| Formula | Space group | Case | Theory | Average volume per atom [A^3/atom] |
|---|---|---|---|---|
| Ni$_{2}$As | #225 | - | DFT (r2SCAN) | 13.3 |
| La$_{4}$Pd$_{3}$O$_{8}$ | #139 | +1.6% biaxial strain in the (001) plane | MACE-MPA-0 (machine-learned potential) | 15.3 |
| Ba$_{2}$CaTaO$_{6}$ | #12 | - | hybrid DFT (HSE06) | 15.4 |
| Cu$_{2}$HgSiSe$_{3}$S | #8 | - | DFT-PBEsol | 21.2 |